Computed values

formula & system & functional & remark & initial-state Ga 1s binding-energy shift (relative to its element's mean in the defect-free film) [eV] & initial-state Ga 1s binding-energy shift (relative to the same atom without the defect) [eV] \\
\hline
amorphous InGaZnO$_{4}$ quenched at 3 K/ps & Ga atom (bonded to 4 O; to 5 O without the defect; 2.13 Å from the defect) at an O vacancy holding one H (charge +1; as H on metal; the missing O was bonded to 2 Ga and 1 Zn; nearest metals Ga at 1.7 Å, Zn at 1.8 Å, Ga at 2.1 Å, Zn at 3.6 Å and In at 3.6 Å) & r²SCAN & not checked against measurements; a learned potential made the glass; includes a lasting rearrangement of the glass; without the cell's charged background, about 0.2 eV higher per unit of positive charge; with the core hole its sign may differ & 0.19 & 0.25 \\